According to DFT (PBE), the M'-yttrium tantalate (010) surface (5.5 Å thin film) has an EA of 2.9 eV.
According to DFT (PBE), the orthorhombic InGa2P3 (010) surface (Imm2, no. 44) (5.9 Å thin film) (remark: doubtful: it includes the strain energy of another functional's geometry) has a surface energy σ of 0.8 J m-2.